Calculations on CHNH adsorbed on TiN(100) exposing both N and Ti atoms with RPBE//rev-vdW-DF2 (remark: the same calculation in rev-vdW-DF2 missed its lab check) yield a formation energy (against CH4(g), NH3(g) and H2(g)) of 2.46 eV.
With HSE06 on r²SCAN geometries, we obtain for an O atom (bonded to 2 In and 1 Ga; 3.64 Å from the defect) at interstitial H (charge +1; as a hydroxyl; nearest metals Zn at 2.2 Å, Zn at 2.5 Å, In at 2.6 Å, In at 2.7 Å and Ga at 2.9 Å) in amorphous In-Ga-Zn oxide (In:Ga:Zn = 5:1:6) (remark: such values missed their lab check; a learned potential made the glass) a quadrupole coupling C_Q of ¹⁷O of 4.97 MHz.
With r²SCAN+rVV10, we obtain for N incorporated on the Sb sublattice in GaSb (gallium(III) antimonide) a unpaired electrons (charge -1) of 1, a unpaired electrons (charge -2) of 0.0 and a local moment on the N atom (charge -1, in its PAW sphere) of 0.10 μB.
Calculations on MoCl5 adsorbed on wurtzite CoO(0001) with 5.7 bridging OH per nm² (a model of cobalt's native oxide) (1.40 nm² cell) with transition-state theory on r²SCAN+rVV10 (remark: not checked against measurements; includes a rearrangement of the surface) yield a Arrhenius activation energy of molecular desorption (250 °C) of 4.37 eV, a log10 of the prefactor of molecular desorption in s⁻¹ (250 °C) of 17.5, a log10 of the rate constant of molecular desorption in s⁻¹ (150 °C) of -34.5, a log10 of the rate constant of molecular desorption in s⁻¹ (250 °C) of -24.5, a log10 of the rate constant of molecular desorption in s⁻¹ (350 °C) of -17.8 and a log10 of the rate constant of molecular desorption in s⁻¹ (450 °C) of -12.9.